Calculated properties

amorphous In-Ga oxide (In:Ga = 2:1), O atom (bonded to 1 In and 2 Ga; 2.34 Å from the defect) at interstitial H (charge +1; as a hydroxyl; nearest metals In at 2.5 Å, In at 2.7 Å, Ga at 2.7 Å, In at 2.7 Å and In at 2.9 Å) by HSE06 on r²SCAN geometries (remark: such values missed their lab check; a learned potential made the glass) -> ¹⁷O quadrupole coupling constant (C_Q) 3.09 MHz
bare C54-TiSi2(001), C atom (bonded to 2 Si and 3 Ti of the surface) of reacted CF (split into C (on Si and Ti) and F (on Ti)), coverage 0.64 per nm² by PBEsol ΔSCF on r²SCAN+rVV10 geometries (remark: not checked against measurements; the thin slab distorts; the surface is metastable, as it has a lower form; other products may be lower) -> XPS chemical shift of C 1s vs. C bonded to 4 H in CH4(g) (adsorbate-free surface work function added) -4.05 eV
Si(100)-(2×1) surface with one NH2 and one H per dimer (all NH2 on the same side of the dimer row), etch step (*Si)2(*SiH)Si(NH2) + HF(g) + H2O(g) → (*Si)2SiF(NH2) + *SiH2 + H2O(g) (HF breaking the Si-Si dimer bond, with H2O as the proton's relay), 1.18 nm² supercell by HSE06-D3(BJ)//r²SCAN+rVV10 (remark: not checked against measurements) -> E(slab with both reactants co-adsorbed) − E(slab) − ΣE(isolated molecules) -1.33 eV
clean (10-10) surface of GaN, C atom (in C5HF6O2; bonded to O and 2 C) of reacted hexafluoroacetylacetone (enol) (split into C5HF6O2 (on Ga and N) and H (on N)), adsorbate coverage of 1.01 per nm² by HSE06 ΔSCF on r²SCAN+rVV10 geometries (remark: its lab check passed, but had no case like this; other products may be lower) -> binding energy E_b of the carbon 1s level with respect to the vacuum level of the surface without adsorbates (calibrated to one measured line) 291.85 eV
H at an interstitial site in amorphous In-Si oxide (In:Si = 5:1 at. ratio), sample #2 (155 atoms), Fermi level at the CBM, relative to ½H2 by r2SCAN (remark: a learned potential made the glass; the activation energy is too high, to judge by measurements on In-Ga-Zn oxides) -> formation energy of the most stable site plus percolation barrier for migration, charge +1 -0.30 eV
corundum (aluminum(III) oxide), Ca–vacancy complex (Ca_Al–V_Al), q = -3, S = 1/2, approximately C1 symmetry by r²SCAN on HSE06 geometries -> total aluminum spin population 0.00 electrons, total calcium spin population 0.01 electrons, total oxygen spin population 0.99 electrons
cubic Mo (molybdenum) [Im-3m, no. 229], randomly distributed Ti_Mo substitutional defects, 6.0 for every 100 atomic sites of the perfect crystal by r²SCAN on PBEsol geometries -> approximate Mo share of the projected DOS at the Fermi level 94 %, approximate Ti share of the projected DOS at the Fermi level 6 %
MoBr4* + Si* → MoBr3* + SiBr* step on Si-terminated Mo3Si(110) bearing a Si precoverage of 17.7 atoms per nm², 1.35 nm² surface supercell by harmonic transition-state theory on RPBE//rev-vdW-DF2 (remark: the surface itself rearranges; an adsorbed state may be short-lived; the barrier may be too high, as the path starts above the reactants' lowest state; the search may have missed a lower arrangement of the layer; a lower path, on which other bonds change too, may exist; the barrier may be too low, as DFT didn't follow the whole path; DFT didn't follow the whole path) -> log10 of the reverse rate coefficient in s⁻¹ per surface site at 300 °C, for unit coverages of the reacting species -13.1
polar orthorhombic (Pca21) HfO2 with Sr on 3.12% of the cation sites and Ta on 6.25% of the cation sites, stress-free, one quasi-random Hf29Ta2SrO64 cell by r2SCAN (remark: not checked against measurements) -> bulk modulus (Voigt–Reuss–Hill average) 212 GPa, G_H 113 GPa
the reaction Al(C2H5)3I* → Al(C2H5)3* + I* on Al-terminated D023-ZrAl3(110) by rev-vdW-DF2 (remark: this method missed its lab check; only an estimate, as no saddle converged) -> activation energy from the adsorbed reactant 0.69 eV
OH adsorbed on bare β-Si3N4(10-10), coverage 0.76 per nm², intact by HSE06-D3//r²SCAN+rVV10 (remark: not checked against measurements) -> adsorption energy, negative when adsorption is favourable -5.17 eV
indium gallium oxide (amorphous, 3 In per 1 Ga), Ga atom (neighbours O at 1.85, 1.87, 1.90, 2.00 and 2.03 Å; nearest metal Ga at 2.92 Å; 2.24 Å from the defect) at an O vacancy (charge +2; the missing O was bonded to 3 In and 1 Ga; nearest metals In at 2.2 Å, Ga at 2.2 Å, In at 2.3 Å, In at 2.5 Å and In at 3.3 Å) by LAK on r²SCAN geometries (remark: such values missed their lab check; a learned potential made the glass; the structure isn't a minimum in HSE06) -> ⁷¹Ga quadrupolar coupling constant C_Q -16.8 MHz, η (EFG) 0.49
monoclinic zirconium(IV) oxide, Pt at the Zr position, charge +2, spin 1, about C1 symmetry, nucleus: O with 3 Zr at 2.05 to 2.20 Å, 2.76 Å from the atom with the most spin by HSE06 (remark: a lower, rearranged state exists) -> smallest-magnitude principal value of the ¹⁷O hyperfine tensor 0.02 MHz, ¹⁷O principal hyperfine coupling constant (middle by magnitude) -0.18 MHz, ¹⁷O HFC principal value A_ii (greatest in magnitude) -12.1 MHz, core contribution to the ¹⁷O Fermi contact term 3.31 MHz
wurtzite Zn0.67Mg0.33O with Zr on 4.17% of the cation sites and compensating vacancies on 4.17% of the cation sites, stress-free, one quasi-random Zn28Mg16Zr2O48 cell, lowest unconstrained path found for polarization reversal in 48 formula units by r2SCAN (remark: not checked against measurements) -> polarization switching barrier 19.6 meV per formula unit
reaction Ni(iPr-dad)2* → Ni(CH3CH(CH3)NCHCHNC(CH3)CH3)(iPr-dad)* + H* on Ni(111), iPr-dad: 1,4-diisopropyl-1,4-diazabutadiene by harmonic transition-state theory on rev-vdW-DF2 (remark: this method missed its lab check on barriers; the barrier may be far too high, as the path may not begin at the reactant's lowest pose) -> log10 k_fwd (s⁻¹) at 200 °C 7.4, log10 k_fwd (s⁻¹) at 300 °C 8.5, log10 k_fwd (s⁻¹) at 400 °C 9.3, log10 of the probability of reaction per surface impingement from the gas at 300 °C 0.0
V_As near the In0.5Ga0.5As/InP(001) interface, with the In0.5Ga0.5As pseudomorphic, 3.7 Å from interface 1 on the In0.5Ga0.5As side, at a site with 2 Ga and 2 In nearest neighbours by TASK (remark: one site in one model; a metastable level in HSE06; not converged with the cell's size; the same calculation in HSE06 missed its lab check) -> ε(0/-1) − E_VBM, In0.5Ga0.5As 0.66 eV